First-principles data

Crystal; Space group; Case; Method; Remark; Result
alpha-Al2O3; R-3c; C on Al's site next to Y on Al's site, charge 0, spin 1/2, about C1 symmetry, nucleus: Al with 6 O at 1.78 to 2.18 Å, 3.16 Å from the atom with the most spin, mean of 2 alike; DFT-HSE06; -; "net spin on the atom (in its Voronoi cell) 0.007 electrons; net s spin on the atom (in its PAW sphere) 0.002 electrons; net p spin on the atom (in its PAW sphere) 0.002 electrons; net d spin on the atom (in its PAW sphere) 0.001 electrons"
β-Si3N4; -; substitutional selenium impurity at the nitrogen site (Se_N), charge +2, spin 1/2, on the N site with 3 Si at a mean 1.73 Å, about C3h symmetry, nucleus: Si with 4 N at 1.72 to 1.78 Å, 3.39 Å from the atom with the most spin, mean of 6 alike; r2SCAN on HSE06 geometries; -; net spin on the atom (in its Voronoi cell) 0.001 electrons
amorphous Si52N56H16 (a model of Si-rich SiN:H at 13 at.% H concentration); -; one N2 molecule, site of lowest insertion energy in one supercell, nearest atom of the unperturbed glass 2.36 Å from its center, tightest contact N–H 2.46 Å, thermal motion neglected; r2SCAN+rVV10; "the glass is a bond-switching model; for the intact gas, which may also react with the glass"; "Bader charge of the molecule -0.04 e; bond length in the molecule 1.113 Å; largest displacement of an atom of the glass 0.19 Å; strain energy of the glass 0.04 eV"
TiN; Fm-3m; unsupported (100) film with a thickness of 5.08 nm, made, 24-monolayer film, J ∥ [001], 300 K; DFT-r2SCAN; not checked against measurements; "ballistic conductance per width (Fermi level shifted by -0.2 eV) 67.5 G₀/nm; ballistic conductance per width (Fermi level shifted by -0.1 eV) 70.3 G₀/nm; ballistic conductance per width (Fermi level shifted by +0.1 eV) 74.4 G₀/nm; ballistic conductance per width (Fermi level shifted by +0.2 eV) 76.8 G₀/nm"
GaSb (F-43m) with Sn on 1.56% of the Ga sites (2.7×10²⁰ cm⁻³); -; periodic array of neutral dopants, at the undoped r2SCAN+rVV10 lattice, no spin-orbit coupling; DFT-r2SCAN; not checked against measurements; "band velocity relative to the undoped band's (corrected for the array's band folding, at the Fermi surface) 0.98; spectral weight kept by the unfolded band (at the Fermi surface) 97 %; share of the band on Sn (at the Fermi surface) 4.6 %; share of the band on the replaced atom before doping (at the Fermi surface) 0.8 %"
bare W(110); -; ordered monolayer of the carboxylic acid C12H25NO2 (R-COOH → RCOO* + ½ H2, R = 11-aminoundecyl), 4.04 molecules per nm², 2 per cell; rev-vdW-DF2; "not checked against measurements; a carboxylate has bent over, and binds through its carbon too"; "reaction energy per molecule (from the uncoated surface and the gas, negative if favourable) -3.10 eV; reaction energy per area (from the uncoated surface and the gas, negative if favourable) -12.5 eV/nm²"
diamond(100)-(2×1):F, one F on each dimer atom; -; etch step H(g) → H (on its neighbour C), with the surface's C-C parted (the first reaction of H• near the C-C back bond of (*C)2(*CF)CF), 1.01 nm² surface cell; ωB97M-V//r2SCAN+rVV10 with a CCSD(T) cluster correction; not checked against measurements; "adsorption energy before reaction (negative if bound) 0.00 eV; reaction energy (from the separated reactants to the product) 0.74 eV"
Pca2_1 ZrO2 (011) slab in vacuum (8 cation layers); -; c-axis polarization, 3 H2O added to each side of the slab, in-plane cell area 38 Å²; r2SCAN+rVV10; "not checked against measurements; the bare film is only metastable; sensitive to the arrangement of H"; change in ionisation energy from the bare film (from the bulk band edge, mean of both faces) 0.51 eV
Ir_i in amorphous Y2Si2O7; -; εF = Eg/2, referenced to the VBM; DD-PBE0 on r2SCAN geometries; "not checked against measurements; a learned potential made the glass"; most stable charge state 1 e
InAlP2 (P-4m2) with Ge on 3.12% of the In sites (3.4×10²⁰ cm⁻³); -; ordered alloy, periodic array of neutral dopants, at the undoped r2SCAN lattice, no spin-orbit coupling; LAK on r2SCAN geometries; not checked against measurements; "computed mean energy of the majority-spin impurity band in the gap (above the valence band edge) 1.82 eV; computed bottom of the majority-spin impurity band in the gap (above the valence band edge) 1.58 eV; computed top of the majority-spin impurity band in the gap (above the valence band edge) 1.92 eV; filling of the majority-spin impurity band in the gap 98 %; share on Ge of the majority-spin impurity band in the gap 28 %; share on Ge's neighbors of the majority-spin impurity band in the gap 44 %"
hydroxylated (001) surface of anatase TiO2 with 4.7 terminal OH groups per nm²; -; "N atom (in C4H12NSi; bonded to 2 C and Si) of the adsorbed product of the step O-H* + SiH2(NEt2)2 → O-SiH2(NEt2)* + HNEt2, θ = 0.78 nm⁻²"; PBEsol ΔSCF on r2SCAN+rVV10 geometries; "its lab check passed, but had no case like this; the real surface's full reconstruction is left out; the product may have lower forms"; core-level N 1s binding energy (from the vacuum level of the adsorbate-free surface, calibrated to one measured line) 403.49 eV
atomic Ti adsorbed on Al-terminated γ-TiAl(110) precovered with 17.5 Al per nm²; -; surface cell area 1.37 nm²; rev-vdW-DF2; this method missed its lab check on clean surfaces; "formation energy (against Ti(s)) 0.90 eV; change in adsorption energy from the clean surface (positive if weaker) 0.32 eV"
the gas-phase silylation Ir(acac)3 + SiH4 → Ir(SiH3)(acac)2 + Hacac; -; Hacac: acetylacetone (enol), acac: acetylacetonate; ωB97X-D3(BJ); -; "Ir-O distance (reacting bond in the first reactant) 2.01 Å; Ir-O Mayer bond order (reacting bond in the first reactant) 1.12; Hirshfeld charge on the Ir in the first reactant 0.36 e; H-Si distance (reacting bond in the second reactant) 1.48 Å; H-Si Mayer bond order (reacting bond in the second reactant) 0.96"
a single Cl adatom on bare α-quartz SiO2(0001), closed by siloxane bridges; -; -; transition-state theory on PBEsol; "the same calculation in r2SCAN+rVV10 missed its lab check on barriers; the prefactor is assumed, and may be tenfold off; only a scale, as the barrier is under 3 kT"; "rate per path of hopping in the second easiest direction (250 °C) 7.8e+11 s⁻¹; rate per path of hopping in the second easiest direction (400 °C) 1.8e+12 s⁻¹"
intermediate in the aqueous cleavage of the Si-O bond of Si(OH)3-OPO(OH)2 (a cluster model of phosphosilicate glass) by HF with H3PO4; -; "3 further explicit waters, etchant at 1 mol/L, its parts already together, associative path; at this point: adduct"; B3LYP-D4/C-PCM; -; "Si-O distance (bond to the leaving group) 1.780 Å; Si-F distance (new bond) 1.712 Å; angle between the new bond and the bond to the leaving group 178 degrees"
reaction of InH2F with H2 to form InH3 and HF in the gas phase; -; -; ωB97X-D3(BJ); -; "In-H distance (new bond in the first product) 1.72 Å; In-H Mayer bond order (new bond in the first product) 0.96; Hirshfeld charge on the In in the first product 0.45 e; H-F distance (new bond in the second product) 0.93 Å; H-F Mayer bond order (new bond in the second product) 0.97"